DFT results

Crystal	Space group	Case	Method	Remark	Total reaction energy per atom removed [eV]
α-AlF₃(112̄0) slab	-	reaction Al* + 3 F* + 2 Zn(C2H5)2(g) → Al vacancy + AlF(C2H5)2(g) + 2 ZnF(C2H5)(g) at a top Al atom (originally bonded to 5 F), 1.39 nm² slab cell	rev-vdW-DF2//r²SCAN+rVV10	r2SCAN+rVV10 missed its lab check on which materials etch	4.80
β-ZrF₄(100) with one ZrF₄ adunit	-	reaction Zr* + 4 F* + 4 Ga(NMe2)3(g) → Zr(NMe2)4(g) + 4 GaF(NMe2)2(g) at the added Zr atom (originally bonded to 6 F), 1.54 nm² slab cell	HSE06-D3(BJ)//r²SCAN+rVV10	r2SCAN+rVV10 missed its lab check on which materials etch	3.53
CdF2(111)	-	reaction Cd* + 2 F* + 2 SiCl4(g) → Cd vacancy + CdCl2(g) + 2 SiFCl3(g) at a top Cd atom (originally bonded to 7 F), 1.50 nm² cell	rev-vdW-DF2//r²SCAN+rVV10	r2SCAN+rVV10 missed its lab check on which materials etch	1.27
(101̄4) facet of NiCl₂	-	reaction Ni* + 2 Cl* + 2 CH3COOH(g) → Ni vacancy + Ni(CH3COO)2(g) + 2 HCl(g) at a top Ni atom (originally bonded to 5 Cl), 1.44 nm² slab cell	HSE06-D3(BJ)//r²SCAN+rVV10	r2SCAN+rVV10 missed its lab check on which materials etch; a structure isn't fully relaxed; another spin state is close in energy	3.71
fluorinated rutile SnO₂(110) (9.3 F/nm²)	-	reaction Sn* + 4 F* + 2 Si(CH3)3(OCH3)(g) → Sn vacancy + SnF2(OCH3)2(g) + 2 SiF(CH3)3(g) at a top Sn atom (originally bonded to 5 O and 1 F), 1.29 nm² slab cell	r²SCAN+rVV10	this method missed its lab check on which materials etch; sensitive to the slab's thickness	5.36
(111) facet of BaF₂	-	reaction Ba* + 2 F* + HNMe2(g) → Ba vacancy + BaF(NMe2)(g) + HF(g) at a top Ba atom (originally bonded to 7 F), 1.48 nm² slab cell	rev-vdW-DF2//r²SCAN+rVV10	r2SCAN+rVV10 missed its lab check on which materials etch	7.14
fluorinated (1̄11) surface of monoclinic ZrO₂ with 18.0 F atoms per nm²	-	reaction Zr* + 4 F* + 4 Si(CH3)3(OCH3)(g) → Zr vacancy + Zr(OCH3)4(g) + 4 SiF(CH3)3(g) at a top Zr atom (originally bonded to 6 F; already out on the surface, 6.4 Å from its lattice site), after surface restructuring, in a cell of 1.33 nm²	ωB97M-V//r²SCAN+rVV10	r2SCAN+rVV10 missed its lab check on which materials etch; the surface has many rebuilt forms, and lower ones may exist; the surface is metastable, as it has a lower form	2.31
GaF3(01-12) with one added GaF3 unit	-	reaction Ga* + 3 F* + C2H6(g) → GaF2(C2H5)(g) + HF(g) at the added Ga atom (originally bonded to 6 F), 2.01 nm² cell	RPBE//r²SCAN+rVV10	r2SCAN+rVV10 missed its lab check on which materials etch	1.50
ScF3(100) at its fivefold site	-	reaction Sc* + 3 F* + THF(g) → Sc vacancy + ScF3(THF)(g) at a top Sc atom (originally bonded to 5 F), 1.62 nm² cell	rev-vdW-DF2//r²SCAN+rVV10	not checked against measurements; includes a rearrangement of the surface; the vacancy's form may be peculiar to r2SCAN+rVV10	3.62
bulk CuCl	F-43m	etch reaction CuCl(s) + pyridine(g) → CuCl(py)(g) (py = pyridine)	ωB97M-V//r²SCAN+rVV10	only r2SCAN+rVV10 has a lab check's verdict	0.46
(001) facet of SnF₄	-	reaction Sn* + 4 F* + 4 CH3SH(g) → Sn vacancy + Sn(SCH3)4(g) + 4 HF(g) at a top Sn atom (originally bonded to 6 F), 1.65 nm² slab cell	HSE06-D3(BJ)//r²SCAN+rVV10	r2SCAN+rVV10 missed its lab check on which materials etch	2.95
bulk MnCl2	R-3m	etch reaction MnCl2(s) + CH3CN(g) → MnCl2(CH3CN)(g)	r²SCAN+rVV10	-	1.40